First-principles data

YInBr4 (C2/m, no. 12); r2SCAN+rVV10; electron effective mass along b 0.43 m0; electron effective mass m_e* along the a direction 1.2 m0
Ca3Cu4Ga4 (I-43m, no. 217); r²SCAN; unscreened Drude ħω_p 3.91 eV; lowest plasmon energy 12.35 eV; plasmonic quality factor −ε_1/ε_2 at 633 nm 0.29; solar absorptivity of the opaque material 39 %; visible light transmittance of a 10 nm film 23 %; interband ε_2 averaged over 800–2500 nm 32
Sr3Sb5 (P-1, no. 2); HSE; calculated E_g (with SOC) 0.00 eV
CsNaPtBr6 (P312, no. 149); r2SCAN+rVV10 shifted to the HSE06 gap; refractive index in the long-wavelength limit 1.90; electronic part of the relative permittivity (ε_el) 3.62; refractive index at 589 nm 2.02; birefringence Δn at long wavelengths 0.004; birefringence at 589 nm 0.013; Abbe number 8.2
Li3IrH6 (Pnma, no. 62); r²SCAN; n-type DOS effective mass 0.86 m0; conduction band effective density of states N_c at 300 K 2e+19 per cm³; energy difference between the first and second conduction bands 0.06 eV; effective mass of holes 6.2 m0; hole density-of-states effective mass 5.2 m0; N_v at 300 K 3e+20 per cm³
Y3Rh2Au3 (P-62m); r²SCAN; shear modulus μ 37.2 GPa; Young modulus 100 GPa; Poisson's ratio σ 0.35; calculated density 10.7 g/cm^3; K 109 GPa; A^U 0.08
SrSc2Ni3 (P4/mmm, no. 123); r²SCAN; hyperbolic bandwidth 0.00 eV; interband ε_2 averaged over 800–2500 nm 26
ScNb2Si2 (P4/mbm); r²SCAN; calculated band gap 0.00 eV
lutetium fluoride (LuF3) (P-3m1, no. 164); r2SCAN shifted to the HSE06 gap; ordinary-ray index of refraction at a wavelength of 589 nm 1.51; real part of the refractive index for E ∥ c at 589 nm 1.52; vs lab value: LuF3 (Pnma): refractive index = 1.525 (at 589 nm, only one index listed), refractive index = 1.525 (at 589 nm)
TiMnRuIr (F-43m, no. 216); r²SCAN; Bader volume averaged over Ti sites 8.7 Å³; Bader volume averaged over Mn sites 10.1 Å³; Bader volume averaged over Ru sites 17.5 Å³; Bader volume averaged over Ir sites 20.6 Å³
K3MnCr2S6 (C2/m, no. 12); r²SCAN; μ_Mn 3.80 μ_B; μ_Cr 2.82 μ_B
lithium beryllium phosphate (LiBePO4) (I-4, no. 82); r²SCAN; formation energy from the elements -2.68 eV atom⁻¹
Tl2U3NpO12 (R-3m, no. 166); r²SCAN; μ_U 0.04 μ_B; μ_Np 2.55 μ_B
SrRhPtGa2 (I-4m2, no. 119); r²SCAN; absorption cross section per unit volume of a small sphere in water from 400 to 700 nm 23 μm²/μm³; absorption cross section per unit volume of a small sphere in water from 700 to 1350 nm 6.6 μm²/μm³
ordered TiGe0.75Si0.25 (P2_1/m, no. 11); r²SCAN; ρλ along the worst axis 43.2 ×10⁻¹⁶ Ω m²
Ca2CoNi3As4 (P-4m2, no. 115); r²SCAN; d_NN(Ni–As) 2.36 angstrom; d_NN(Co–As) 2.42 angstrom; d_NN(Ca–As) 3.11 angstrom
Li2Pr2Ge3 (Cmcm); r²SCAN; ρλ along the worst axis 127 ×10⁻¹⁶ Ω m²
V4OF11 (P1, no. 1); r2SCAN+U; E_VBM − E_VBM(opposite spin) 3.01 eV; CBM offset between the two spin channels 1.08 eV
Y2Rh5SnB2 (P4/mbm, no. 127); r²SCAN; interband ε_2 averaged over 800–2500 nm 31
HfZn22 (Fd-3m, no. 227); r²SCAN; nearest-neighbour spacing d(Zn–Zn) 2.46 angstrom; d_NN(Hf–Zn) 2.97 angstrom
RbCeBeSe3 (P2_1/m, no. 11); r2SCAN+rVV10; magnetisation μ_0M 0.065 T
Cs2Li2TiO4 (P-1); r²SCAN; Bader volume averaged over Cs sites 32.9 Å³; Bader volume averaged over Li sites 3.1 Å³; Bader volume averaged over Ti sites 8.3 Å³; Bader volume averaged over O sites 18.3 Å³
Mo4Al (I4/m, no. 87); r²SCAN; incompressibility 233 GPa
MgHfNi2 (Fm-3m, no. 225); r²SCAN; wavelength of the reflectance dip 680 nm; reflectivity at the dip wavelength 36 %